Computed values

Ba₂AuSe (No. 59); r2SCAN+rVV10; bulk modulus B: 34 GPa
RbK₂NpF₆ (No. 14); DFT-HSE06; calculated band gap: 2.40 eV
Sc2HfCo3 (P-3m1); DFT-r2SCAN; Sc 3d projected DOS at the Fermi level (states/eV per Sc atom): 0.27; Hf 5d projected DOS at the Fermi level (states/eV per Hf atom): 0.45; Co 3d projected DOS at the Fermi level (states/eV per Co atom): 0.16
Sr₂TaN₃ (No. 36); DFT-r2SCAN; calculated smallest direct gap: 2.85 eV; calculated band gap with SOC: 2.66 eV
Ba₅Cu₂S₆ (No. 55); r2SCAN+rVV10; effective mass of holes in the c direction: 1.7 m_0; effective hole mass parallel to a: 2.4 m_0; hole effective mass along the b axis: 5.2 m_0
TiTaWRh (No. 216); DFT-r2SCAN; calculated band gap: 0.00 eV
La₂CoO₅ (No. 62); r2SCAN+U; La 5d electron count per atom (filled states): 1.1; centroid of the occupied La 5d PDOS (EF = 0): -2.32 eV; La 4f electron count per atom (filled states): 0.2; centroid of the occupied La 4f PDOS (EF = 0): -1.30 eV; Co 3d electron count per atom (filled states): 6.8; centroid of the occupied Co 3d PDOS (EF = 0): -4.48 eV
HfGeAs (No. 129); DFT-r2SCAN; real part of the dielectric function at 633 nm: 8.3; imaginary dielectric function ε2(633 nm): 15
MoOF (C2/m); r2SCAN+U+rVV10; electron m* (∥ b): 1.3 m_0; effective mass of conduction electrons along a direction inclined 17° to the reciprocal lattice vector a*: 7.2 m_0; conduction-band effective mass at 17° from the c axis: 18 m_0
ScRhIrSn (No. 119); DFT-r2SCAN; product of resistivity and electron mean free path along the least favourable axis: 67.7 ×10⁻¹⁶ Ω m²
Sr₂CaLaSe₄ (No. 10); r2SCAN+rVV10; C46: 16.8 GPa
FeRh₄CuAl₂ (No. 123); DFT-r2SCAN; minimum iron–rhodium bond distance d_min: 2.57 Å; minimum rhodium–aluminum bond distance d_min: 2.57 Å; minimum rhodium–copper bond distance d_min: 2.58 Å
Co₂SiP (No. 14); DFT-r2SCAN; E_form: -0.52 eV/atom
HgCrCl₃ (No. 148); r2SCAN+U+rVV10; DOS at EF with SOC: 0.15 per eV per atom
AgGa₆Al₁₂ (No. 148); DFT-r2SCAN; Al 3p electron count per atom (filled states): 2.0; centroid of the occupied Al 3p PDOS (EF = 0): -4.45 eV
K₃BrF₂ (No. 71); r2SCAN+rVV10; energy separation between the two highest valence bands: 0.26 eV
K4BaF6 (R-3c); DFT-r2SCAN; basal-plane hole effective mass: 8.9 m_0; effective mass of holes in the c direction: 8.7 m_0
InAlSe3 (C2/m); r2SCAN+rVV10 shifted to the HSE06 gap; long-wavelength refractive index: 2.67; ion-clamped dielectric constant: 7.12; refractive index at a wavelength of 589 nm: 3.19; zero-frequency electronic birefringence Δn(0): 0.269; double refraction for 589 nm light: 0.594; direct optical absorption onset E_onset at 1 μm⁻¹: 1.88 eV
Gd2Hf2O5S2 (I4/mmm); DFT-r2SCAN; basal-plane hole effective mass: 0.54 m_0
Pd₆Au₂Bi (No. 12); DFT-r2SCAN; density of electronic states at εF: 0.47 per eV per atom
Ga₂AsSe₄ (No. 126); r2SCAN+rVV10; K/G: 1.31; longitudinal elastic wave velocity (vl): 3.47 km/s; transverse sound velocity: 2.14 km/s; Debye velocity: 2.36 km/s; T_Debye: 241 K; κph,min: 0.51 W/m·K
PuO₂(OH)₂ (No. 12); r2SCAN+rVV10; total magnetic moment per atom: 0.00 μB per atom
BiCuPdS₃ (No. 19); DFT-r2SCAN; minimum copper–sulfur bond distance d_min: 2.27 Å; minimum palladium–sulfur bond distance d_min: 2.34 Å; minimum bismuth–sulfur bond distance d_min: 2.64 Å
Ca₂Pt₃Ge (No. 166); DFT-r2SCAN; mean Bader effective charge QB of Ca: 1.39 e; mean Bader effective charge QB of Pt: -0.97 e; mean Bader effective charge QB of Ge: 0.14 e
CoRhSi (No. 63); DFT-r2SCAN; average volume per atom: 12.1 Å3/atom
BaNbO3 (P63/mmc); DFT-HSE06; calculated band gap: 0.86 eV
Tl2Pb2NpO6 (C2/m); r2SCAN+U; O 2p electron count per atom (filled states): 4.7; centre of gravity of the occupied O 2p states with respect to the top of the valence band: -2.18 eV
CaPdAs₂ (No. 63); DFT-r2SCAN; unscreened intraband plasma energy: 2.81 eV; lowest bare plasma energy over all polarisations: 2.55 eV; lowest volume plasmon energy Ep: 16.78 eV; solar absorptivity of the opaque material: 57 %; visible light transmission (VLT) through a 10 nm film: 30 %; width of the hyperbolic region: 0.00 eV
Zr₃Zn₄In₂ (No. 12); DFT-r2SCAN (remark: metallic, and in good metals electrons carry most of the heat); K/G: 1.51; longitudinal elastic wave velocity (vl): 5.19 km/s; transverse sound velocity: 3.08 km/s; Debye velocity: 3.41 km/s; T_Debye: 383 K; κph,min: 0.90 W/m·K
CsBS3O11 (P21/c); DFT-r2SCAN; K/G: 1.83; longitudinal elastic wave velocity (vl): 2.78 km/s; transverse sound velocity: 1.57 km/s; Debye velocity: 1.74 km/s; T_Debye: 208 K; κph,min: 0.53 W/m·K
PrPdHg (No. 189); DFT-r2SCAN; Pr 5d projected DOS at the Fermi level (states/eV per Pr atom): 1.14; Pd 4d projected DOS at the Fermi level (states/eV per Pd atom): 0.15; Hg 5d projected DOS at the Fermi level (states/eV per Hg atom): 0.020
Ca2Rh3IrSb4 (P-4m2); DFT-r2SCAN; electric field gradient (EFG) Vzz at calcium nuclei: 0.55 ×10²¹ V/m²; (Vxx − Vyy)/Vzz at the Ca site: 0.35; Ca quadrupolar coupling constant CQ (absolute value): 0.540 MHz; Ca NQR frequency ν_NQR (highest line): 0.114 MHz